Calculated properties

ordered Hf₀.₅Zr₀.₅O₂ in Pc, F_O-W_Hf complex, polar orthorhombic phase, Hf and Zr in alternate (001) planes, charge -1, spin 1, on the O site with 2 Hf and 1 Zr at a mean 2.11 Å, about C1 symmetry | HSE06 | N↑ − N↓ summed over all F atoms 0.04 electrons | N↑ − N↓ summed over all Hf atoms 0.04 electrons | N↑ − N↓ summed over all O atoms 0.38 electrons | N↑ − N↓ summed over all W atoms 1.58 electrons | N↑ − N↓ summed over all Zr atoms -0.05 electrons
fluorinated monoclinic HfO2(001), with 7.6 bridging F per nm², then modified (added HF: 0.9 per nm²), recoil ejection of HfF from the surface, E_recoil = 14.12 eV applied to HfF as a whole along the outward surface normal, 4 Hf-O and 2 Hf-F surface bonds, Hf 1.74 Å below the topmost atom, 1.06 nm² cell, 0 K, single trajectory, desorbing fragment = kicked atoms and any ligands dragged along, minus those lost | r2SCAN molecular dynamics (remark: may be off, as the trajectory didn't conserve energy well) | m_sph of the departing fragment at t = 14.8 fs 0.00 Bohr magnetons | m_sph of the departing fragment at t = 29.8 fs 0.00 Bohr magnetons | m_sph of the departing fragment at t = 46.3 fs 0.00 Bohr magnetons | m_sph of the departing fragment at t = 64.3 fs 0.00 Bohr magnetons | m_sph of the departing fragment at t = 88.3 fs 0.00 Bohr magnetons | m_sph of the departing fragment at t = 119.8 fs 0.00 Bohr magnetons
surface reaction RuO₃(OH)_ads → RuO₄_ads + H_ads on RuAl(110), Al/Ru termination | r2SCAN+rVV10//rev-vdW-DF2 (remark: the same calculation in rev-vdW-DF2 missed its lab check; the slab's lower magnetic state isn't used) | forward barrier Ea,fwd, referenced to the adsorbed reactant 0.97 eV
bare Ru(0001), C atom (bonded to 2 H and 2 C; one of 2 alike) of intact adsorbed butanal, coverage 0.99 per nm² | PBEsol ΔSCF on r2SCAN+rVV10 geometries (remark: not checked against measurements) | core-level C 1s binding-energy shift (relative to C bonded to 2 H and 2 C in gaseous butanal, a mean over 2 such atoms, after adding the adsorbate-free surface's work function) -1.20 eV
single Ti atom adsorbed at an A-type, square-microfaceted step of Ag(111) | r2SCAN+rVV10 (remark: this method missed its lab check on metal adatoms; one such structure, met by chance) | E_ads (free-atom reference) after it has entered or rearranged the surface -3.645 eV
the first transition state in the aqueous cleavage of the Si-N bond of Si(NHSiH3)(NH2)2-NH2 (a cluster model of silicon nitride) by HF with HCl, 3 further explicit waters, etchant at 1 mol/L, its parts already together, associative path; at this point: Si-O forms | ωB97M-V/SMD//B3LYP-D4 | Si–N(leaving group) Wiberg bond index 0.57 | IAO atomic charge at the Si centre 1.76 e | q_IAO(leaving N) -0.79 e | WBI(Si–O, forming) 0.13
rutile TiO₂ in P4₂/mnm, Co_Ti, charge -1, spin 2, about D2h symmetry, nucleus: Ti with 6 O at 1.94 to 1.99 Å, 3.55 Å from the atom with the most spin, mean of 4 alike | PBEsol on HSE06 geometries (remark: the ground state is unsure) | Voronoi atomic spin population ρ 0.019 electrons
the gas-phase dissociative ionization e⁻ + ScH(NMe2)2 → ScH(NMe2) + NMe2⁺ (rearranged) + 2 e⁻ | B2GP-PLYP-D3(BJ)//ωB97X-D3(BJ) (remark: not checked against measurements) | thermochemical threshold at 0 K 9.66 eV
H-covered Ge(001)-2×1, reaction AsH3(g) + H* → AsH2* + H2(g) (exchange with a surface group; the two bonds swap partners) at a surface Ge atom, A = 2.56 nm² per surface cell | ωB97M-V//r2SCAN+rVV10 with a CCSD(T) cluster correction (remark: not checked against measurements) | activation energy with respect to the adsorbed reactant 2.27 eV | ΔE‡ measured from the infinitely separated reactants 2.00 eV | activation energy of the reverse reaction starting from the adsorbed products 2.54 eV | overall activation energy, largest rise from any state to a later one, with desorption included 2.27 eV
orthorhombic (Pca2_1) HfO₂(001) ferroelectric capacitor with N-terminated ZrN(111) electrodes at zero bias, 8-cation-layer film, NaCl-type ZrN coherently strained to it, single domain, atomically abrupt interfaces, cubic fluorite as the polarization reference | PBEsol with a finer k-mesh on r2SCAN+rVV10 geometries (remark: the same calculation in HSE06 missed its lab check; the electrode is strained by up to 6.9%; an electrode reconstructed) | φBp at the interface where P points from the film into the electrode 0.78 eV
amorphous gallium zinc oxide with an atomic Ga:Zn ratio of 1:1, O atom (bonded to 2 Ga and 1 Zn; 3.12 Å from the defect) at an O vacancy with one H 2.2 Å away (charge -1; as H on metal; the missing O was bonded to 1 Ga and 3 Zn; the metals nearest to the vacant site are Ga at 1.5 Å, Zn at 1.7 Å, Zn at 1.8 Å, Zn at 2.0 Å and Ga at 3.3 Å) | r²SCAN (remark: such values missed their lab check; a learned potential made the glass; metals trap two of the electrons) | ¹⁷O quadrupolar coupling constant C_Q 6.11 MHz | EFG tensor asymmetry 0.68
amorphous gallium zinc oxide with an atomic Ga:Zn ratio of 1:5, O atom (bonded to 4 Zn; 3.17 Å from the defect) at an O vacancy (charge +2; the missing O was bonded to 1 Ga and 2 Zn; nearest metals Zn at 2.2 Å, Zn at 2.3 Å, Ga at 2.7 Å, Ga at 3.1 Å and Zn at 3.3 Å) | r²SCAN (remark: such values missed their lab check; a learned potential made the glass; includes a lasting rearrangement of the glass) | ¹⁷O quadrupolar coupling constant C_Q -2.01 MHz | EFG tensor asymmetry 0.54
amorphous indium gallium oxide with an atomic In:Ga ratio of 1:5, Ga atom (bonded to 4 O; to 5 O without the defect; 2.85 Å from the defect) at interstitial H (charge +1; as a hydroxyl; nearest metals Ga at 2.3 Å, Ga at 2.5 Å, In at 2.8 Å, Ga at 2.8 Å and In at 3.3 Å) | r²SCAN (remark: such values missed their lab check; a learned potential made the glass; includes a lasting rearrangement of the glass) | gallium-71 quadrupolar coupling C_Q 27.5 MHz | EFG tensor asymmetry 0.70
baddeleyite (ZrO₂), Rh_Zr, charge -3, atom: Rh with 4 O at 1.99 to 2.09 Å and 1 Zr at 2.72 Å, part of the defect | r²SCAN | ground-state partial charge on rhodium from Bader analysis 0.64 e
a free-standing (010) film of 10 cation layers cut from β (C2/m) Ga2O3, indexed on a 12.2 × 3.0 × 5.8 Å cell, at -2% biaxial strain, bare | r2SCAN on r2SCAN+rVV10 geometries (remark: not checked against measurements) | specific surface energy (mean of both faces, relative to the equally strained crystal) 1.5 J m⁻² | energy relative to the bulk β (C2/m) phase without strain 344.7 meV per cation
reactant complex of the gas-phase oxidative addition Ir(EtCp)(CO) + CH3CH2I → Ir(C2H5)(EtCp)I(CO), S = 1 | PBE0-D3(BJ)//ωB97X-D3(BJ) (remark: not checked against measurements; strong spin-orbit coupling is left out) | enthalpy at 298 K with respect to the infinitely separated reactants -19.9 kJ mol⁻¹
sphalerite-type CdTe, As_Te-P_Te complex, charge +2, C1 symmetry, local vibrational mode: the 2nd highest of 5 found about its light atoms, mainly a stretch of Cd-P | r²SCAN (remark: the defect has a further local mode, which wasn't calculated) | harmonic vibrational frequency 320 cm⁻¹ | harmonic mode frequency ω (64-site supercell, Brillouin zone sampled at one point) 321 cm⁻¹
[Cu(C₂H₃O₂)₃(H₂O)₂]⁻(aq), square pyramidal, doublet, ligand bound by 3 carboxyl O; ligand, in any protonation state: acetate | B3LYP-D4/C-PCM with 12 explicit outer waters | Cu–O(ligand carboxyl) bond distance (mean) 1.988 angstrom | Cu–water bond distance (avg.) 2.165 angstrom | number of hydrogen bonds accepted from the solute by outer-shell water molecules 2 | hydrogen-bond number NHB (donor: outer waters, acceptor: solute) 10
a 6-atom Zn cluster on Mo(110), unreacted with the surface | r2SCAN+rVV10 (remark: this method missed its lab check) | E_upright/heaped − E_flat 1.01 eV
amorphous SiO2 with 1.4 free OH per nm², etch step (*O)2Si(OH)2 + H2O(g) + H2O(g) → (*O)Si(OH)3 + *OH + H2O(g) (H2O breaking the Si-O back bond, with a second H2O as the proton's relay; once the site has reacted with 1 H2O), at the Si that starts bonded to O at 1.61, O at 1.63, O at 1.63 and O at 1.64 Å, whose 1.61 Å bond breaks, 1.45 nm² cell | rev-vdW-DF2//r2SCAN+rVV10 (remark: not checked against measurements; a better way to the gas may need less; one patch of a glass that a learned potential made; one site of one small amorphous model; the surface is metastable, as it has a lower form) | energy required to desorb the volatile reaction product 0.37 eV
Pd2Si in P-62m, Fe2P-type structure, in shear on (01-10) along [0001], other stresses relaxed | r²SCAN (remark: this method missed its lab check; in r2SCAN an instability sets in before the peak) | ideal shear strength (first maximum of the true stress) 12.9 GPa | normalized ideal shear strength τ_max/G 0.125
Pd diffusion along the Σ3 (111)[1-10] symmetric tilt grain boundary in fcc Cu | RPBE (remark: the same calculation in r2SCAN missed its lab check) | segregation energy relative to the most stable site in bulk Cu (negative = favourable) 0.00 eV
FSG (SiOF) with 7 at.% F (modeled as Si₃₆F₈O₆₈), reaction Si-F + H2S → Si-SH + HF of one molecule with one Si-F bond, single 1.58 Å bond chosen as typical, d(Si–F) = 1.58 Å and d(Si–O) = 1.60, 1.62, 1.62 Å at the attacked Si, leaving F coordinated to 1 Si | r2SCAN+rVV10 (remark: the glass is a bond-switching model) | zero-point vibrational energy correction for the pre-reactive complex with respect to the separated molecule and glass 0.05 eV | change in zero-point energy from the isolated gas molecule and empty glass to the transition state 0.00 eV | zero-point energy correction to the energy of reaction (from the gas-phase molecule and the empty glass, with the by-product released as free gas) 0.04 eV
cubic BN, Clᵢ, net charge +1 per defect, number density 1 x 10^20/cm^3, scattering by free charge carriers excluded | r2SCAN + T-matrix and Boltzmann transport (remark: this method missed its lab check on dopants that give free carriers; the defect's scattering is probably a little low; may not be converged in the phonon mesh; rough, as a distortion around the defect is nearly unstable) | phonon thermal conductivity degradation (T = 300 K) 74 % | additional thermal resistivity at 300 K 3.5 m K/kW
C5H4Et adsorbed on Rh(100), in-plane cell area 1.82 nm² | optB88-vdW//rev-vdW-DF2 (remark: not checked against measurements; a forced packing, past saturation) | integral formation energy per adsorbate at 3.9 nm⁻², CH₄(g)/H₂(g) references 5.49 eV
amorphous InGaZnO_x (In/Ga/Zn molar ratio 5/1/6), O atom (bonded to 1 In, 1 Ga and 2 Zn at 1.86 to 2.18 Å), quenched sample no. 5, free of defects | r²SCAN (remark: such values missed their lab check; a learned potential made the glass) | ¹⁷O quadrupolar coupling constant C_Q 3.18 MHz | EFG tensor asymmetry 0.77
isolated slab with 6 metal-atom layers built from bulk P21/c ZrO₂ in the (001) orientation, 2×1 in-plane supercell, bare slab, 2 Gd replacing Zr plus 1 O vacancy in a 54 Å² cell, dopants in the topmost cation layer | r2SCAN+rVV10 (remark: not checked against measurements) | average effective coordination number (ECN) of gadolinium atoms 4.7 | mean distance from Gd to its bonded neighbours 2.243 angstrom | ⟨q_Bader⟩ of Gd 2.08 e | distance between the two closest Gd atoms 4.14 angstrom | separation of the closest Gd–V_O pair 2.37 angstrom | average change in bond vectors far from the dopants 0.05 angstrom
La₂Si₂O₇ (amorphous), reaction Si-O + NH3 → Si-NH2 + H-O of one molecule with one Si-O bond, scission of one typical 1.61 Å bond, first shell of attacked Si: 4 O, of departing O: 1 Si + 2 La, O-centered angles involving this bond 95° and 139° | r2SCAN+rVV10 (remark: a learned potential made the glass; other bonds change too) | zero-point vibrational energy correction for the pre-reactive complex with respect to the separated molecule and glass 0.16 eV
MFM capacitor at V = 0 (film: Pca21 HfO₂ (111), both electrodes: Ru (0001)), 6 cation planes thick, hcp Ru strained to fit the film, abrupt single-domain model, polarization counted from cubic fluorite, with 1 O added for each outermost cation at its top interface, polarized away from the top interface, at the interface that the polarization points away from | r2SCAN+rVV10 (remark: not checked against measurements; the film reconstructed here) | number of contacts per unit area between film O and electrode Ru atoms 33.4 per nm² | minimum O(film)–Ru(electrode) interatomic distance d_min 1.99 angstrom | average O(film)–Ru(electrode) bond length 2.04 angstrom | number of contacts per unit area between film Hf and electrode Ru atoms 11.1 per nm² | minimum Hf(film)–Ru(electrode) interatomic distance d_min 3.59 angstrom | average Hf(film)–Ru(electrode) bond length 3.75 angstrom
β-phase Si₃N₄ (0001) surface with areal densities of 6.0 NH₂/nm² and 6.0 NH/nm², band of the Si-N stretch of NH bonded to Hf and Si (mixed with the motion of the slab's own bonds; twist of NH2 bonded to Hf and Si; 2 modes per cell) at the reacting site before the step N-Hf(NH2)(NMe2)2* + NH3 → N-Hf(NH2)2(NMe2)* + HNMe2 (earlier: Hf(NMe2)4 binds at N-H and loses NMe2 as HNMe2, then NH3 replaces the grafted group's NMe2 with NH2, releasing HNMe2), in-plane cell area of 1.5 nm² | rev-vdW-DF2 | average length of the stretching bonds 1.711 angstrom
the gas-phase dissociative ionization e⁻ + WCl5(NEt2) → WCl4(NEt2)⁺ + Cl + 2 e⁻ | r2SCAN-D4//ωB97X-D3(BJ) (remark: not checked against measurements) | thermochemical threshold at 0 K 9.82 eV
vapor-phase conversion of RhH(CO)₃ into RhH₂(PH₂)(CO)₃ via PH₃ oxidative addition | ωB97X-D3(BJ) | Hirshfeld charge on Rh in the product 0.20 e